crystal; case; theory; remark; zero-point shift in the diffusion activation energy [eV]
single Ar atom inserted into amorphous Ti35Si22N43; ensemble average over cells; r2SCAN; "not checked against measurements; a most stable site has a host atom moved to another place, and a lower one may have been missed; leaves out a cell with no converged saddle; a learned potential made the glass"; 0.00
single Cl atom inserted into amorphous Ta50N32O18; ensemble average over cells; r2SCAN; "not checked against measurements; a cell of the glass isn't fully settled; the settled glass's own saddles weren't calculated, which makes the barrier unsure; a most stable site has a host atom moved to another place, and a lower one may have been missed; an unconverged hop may be higher; leaves out a cell with no converged saddle; a learned potential made the glass"; 0.00